DFT results

We ran DFT-PBEsol on the neutral Ag vacancy in W3Ag (Pm-3m, cubic) (in the tungsten-rich limit, using a cell of 32 atoms) and found that its ΔEf is 4.3 eV. When a neutral H interstitial in MgLiN (Imm2, orthorhombic) (referenced to the elemental phases, 24 atoms per supercell, biaxial ε∥ = -2.4% in (110)) is calculated with DFT-PBE, the ΔEf is 1.8 eV. We ran PBEsol+D3 on a neutral Al-on-P antisite in AlPS2Se2 (P-4) (24-atom cell, from the pure elements) (remark: doubtful: it includes the strain energy of another functional's geometry) and found that its ΔEf is 0.4 eV. We ran DFT-PBEsol on the neutral S vacancy in ScAlCS (Pmm2, orthorhombic) (relative to the pure elements, supercell of 32 atoms) (remark: doubtful: it includes the strain energy of another functional's geometry) and found that its ΔEf is 4.2 eV. We ran DFT-PBEsol on the neutral Ge vacancy (site 2 of 3) in SnGe3Si2N8 (Pm, monoclinic) (relative to the pure elements, supercell of 28 atoms) and found that its ΔEf is 8.9 eV. When a neutral As-on-Mn antisite in LiMnAs (P4/nmm, tetragonal) (relative to the pure elements, supercell of 24 atoms) is calculated with PET-OMat-S (machine-learned potential), the ΔEf is 1.2 eV. When the neutral Si vacancy (next to 2 Si, 3 Ti and 4 Zr) in ordered Zr0.5Ti0.5Si (P21/m, monoclinic) (relative to the pure elements, supercell of 32 atoms) is calculated with DFT (r2SCAN) (remark: doubtful: it includes the strain energy of another functional's geometry), the ΔEf is 2.7 eV. We ran vdW-DF-cx on a neutral S-on-Se antisite (next to 3 Ta) in TaMoS2Se2 (P3m1, trigonal) (relative to the pure elements, supercell of 24 atoms) (remark: doubtful: it includes the strain energy of another functional's geometry) and found that its ΔEf is -0.7 eV.